rutile HfO2, V_O by DD-RSH-CAM (remark: further charges may be stable) => transition level above valence band (+2/+1) 4.13 eV, transition level below conduction band (+2/+1) 2.74 eV, transition level above valence band (+1/0) 4.88 eV, transition level below conduction band (+1/0) 1.98 eV
Ba3 Hf2 O7 [I4/mmm], K_Ba, 4e site (0, 0, 0.19) by HSE06 (remark: further charges may be stable) => transition level above valence band (+1/-1) 0.59 eV, transition level below conduction band (+1/-1) 4.60 eV